- La₅Rh₂Ag [I4/mcm]: r2SCAN formation energy -0.51 eV/atom
- Sc3ZrPt4 [I4/mmm]: r2SCAN plasma frequency 6.23 eV, rms Fermi velocity 6.16 ×10⁵ m/s, resistivity times mean free path 8.15 ×10⁻¹⁶ Ω m², lowest plasma frequency 5.95 eV, highest plasma frequency 6.37 eV, resistivity times mean free path along best axis 7.94 ×10⁻¹⁶ Ω m²
- ScMn₂BC [Cmcm]: r2SCAN largest spin moment within a sphere 1.55 μB, best other order less best altermagnet -57 meV per magnetic atom
- C₁₂H₁₂BF₂N₃O [P-1]: r2SCAN+rVV10 elastic constant (C24) 1.5 GPa, elastic constant (C25) 0.2 GPa, elastic constant (C26) -0.5 GPa, elastic constant (C34) -0.1 GPa, elastic constant (C35) -1.2 GPa, elastic constant (C36) 0.8 GPa
- VIr₅ [Cmmm]: r2SCAN field gradient Vzz (V) 0.95 ×10²¹ V/m², field gradient's asymmetry (V) 0.65, quadrupole coupling size (V) 1.19 MHz, highest NQR line (V) 0.244 MHz
- Rb₃(AsF₆)F [P4/mbm]: r2SCAN electrons per atom (filled shells, Rb 4p) 6.0, band centre from the valence band top (filled shells, Rb 4p) -10.22 eV, electrons per atom (filled shells, As 4s) 1.3, band centre from the valence band top (filled shells, As 4s) -8.94 eV, electrons per atom (filled shells, As 4p) 1.1, band centre from the valence band top (filled shells, As 4p) -7.69 eV
- V₂RhIr [Amm2]: r2SCAN states at the Fermi level per eV per atom of its element (V 3d) 0.55, states at the Fermi level per eV per atom of its element (Rh 4d) 0.14, states at the Fermi level per eV per atom of its element (Ir 5d) 0.13
- La3ScAl2O9 [P-3m1]: r2SCAN + SOC valence spin splitting 0.00 meV, valence spin splitting coefficient α 0.00 eV Å, conduction spin splitting 0.00 meV, conduction spin splitting coefficient α 0.00 eV Å